Computed values

When Mg2CdZnS4 [P-42m] is calculated with DSH, the theoretical band-gap energy is 4.20 eV.
We ran HSE on GaHBr [C2/m] and found that its theoretical band-gap energy is 2.86 eV.
We ran HSE on orthorhombic RuMo3 [Immm, No. 71] (at the lattice parameters of Nb3Ru) and found that its theoretical band-gap energy is 0.00 eV. Experimentally, unstrained RuMo3 (A15, Pm-3n) has a band gap of 0 eV (a metal, no gap).
We ran GGA-PBEsol on tetragonal AgKSe [P4/nmm, No. 129] ([001], [110] shear strain component = +3.6%) and found that its theoretical band-gap energy is 0.39 eV.